Formula & Symmetry & Case & Theory & Remark & N(E$_{F}$) [states/(eV atom)] \\
\hline
TaN & P-6m2 & free-standing 3.03 nm thick (0001) film, 21 atomic layers, both faces Ta-terminated & r²SCAN & magnetic here, unlike the bulk, perhaps spuriously; functionals differ widely on its moments; another spin state competes & 0.130 \\
Al$_{3}$Ir & P6$_{3}$/mmc & freestanding [2$\bar{1}$$\bar{1}$0]-oriented nanowire, 0.6 nm in diameter,, 8 atoms per repeat, as Al6Ir2 & PBEsol + non-self-consistent spin-orbit coupling on rescaled r2SCAN geometries & - & 0.327 \\